First-principles data

- Pb3ZnSTe2Se (Pm): HSE06 mixing enthalpy with respect to Amm2 Pb3ZnSTe3 and Amm2 Pb3ZnSSe3 11.20 meV atom⁻¹
- lead tin sulfide (Pb2SnS3) (P2_1/m): PBEsol softest optical mode frequency at q = 0 (negative if unstable) 41.66 cm⁻¹
- Hf2InN (R3m): optB88-vdW formation energy from the elements -1.2 eV per atom
- Mg2NbN3 (C2/c): HSE06 calculated VBM–CBM gap 2.4 eV
- scheelite yttrium niobate: WC calculated minimum direct band gap 4.042 eV; vs measured: YNbO4 (C2/c): optical gap 4.3 eV (luminescence excitation spectrum)
- aluminum arsenate (Cmmm): PET-OMat-S+D3(BJ) (machine-learned potential) ΘD (elastic) 839.3 K
- DyHBr2 (P6_3/mmc): rVV10 maximum atom-resolved spin moment 4.781 μ_B
- silver phosphate (P-3m1), -0.5% uniaxial strain along [11-20]: PET-OMAD-S (machine-learned potential) softest optical mode frequency at q = 0 (negative if unstable) 47.88 cm⁻¹
- enargite-type copper thiophosphate, +1.6% biaxial strain in the (001) plane, other dimensions held: PBEsol (remark: doubtful) average high-frequency dielectric constant 10.35, n_avg (long-wavelength limit, mean over directions) 3.217
- Zn-Pt-Ga compound ZnPt2Ga (I4/mmm): HSE06 N(E) within ~0.2 eV of EF 0.171 states/eV per atom, Fermi velocity averaged over the Fermi surface 13.46 10⁵ m/s
- barium zirconium nitride (BaZrN2) (R-3m): r²SCAN N(E) within ~0.2 eV of EF 0.077 states/eV per atom
- Lu-Ag-Zn compound LuAgZn2 (Fm-3m): HSE06 calculated VBM–CBM gap 0.0 eV
- chalcopyrite zinc tin nitride, +1% biaxial strain in the (001) plane, other dimensions held: PBEsol energy relative to the unstrained structure 2.543 meV atom⁻¹, mean biaxial stress (tension positive) 2.977 GPa
- MgAgCl3 (R-3), +3% biaxial strain in the (0001) plane: r²SCAN average volume per atom 23 Å^3/atom
- W3S8O (Cmmm): r²SCAN (remark: doubtful: the cell and its end members may not have kept one structure) mixing enthalpy with respect to P6/mmm WO3 and P6/mmm WS3 188.4 meV atom⁻¹
- Al2InB2As5 (Cm): LDA (remark: doubtful: the gap is so narrow that the bands may be inverted) hole effective mass mh* harmonically averaged over directions 0.299 m_0
- Ni-Pt-Al compound Ni5Pt3Al2 (Pm): PET-OMat-S (machine-learned potential) Hill shear modulus 63.30 GPa, Hill Young's modulus EH 171.4 GPa, highest phonon frequency at q = 0 for the cell used in the calculation 320.5 cm⁻¹, mixing enthalpy with respect to I4/m Ni4Al and I4/m Pt4Al -57.35 meV atom⁻¹, Poisson's ratio from the Hill-averaged bulk and shear moduli 0.354, longitudinal sound speed in the polycrystalline material 4.813 km s⁻¹
- LaZr2Ir2 (I4/mmm), at 1 GPa: LDA N(E) within ~0.2 eV of EF 0.749 states/eV per atom
- V-Ru compound V2Ru (I4/mmm): r²SCAN calculated VBM–CBM gap 0.0 eV
- magnesium metasilicate (Ibam): PBEsol softest optical mode frequency at q = 0 (negative if unstable) 17.97 cm⁻¹
- LaAlH6 (Fm-3m): PET-MAD-S 1.6 (machine-learned potential) average volume per atom 15 Å^3/atom
- YIrZn (Cmcm): WC N(E) within ~0.2 eV of EF 0.460 states/eV per atom
- K2SnSeTe (P21/m): PBEsol average volume per atom 38 Å^3/atom
- HfNbS2Te2 (P3m1): r2SCAN+rVV10 (remark: without LO-TO splitting) highest Γ-point phonon frequency 321 cm⁻¹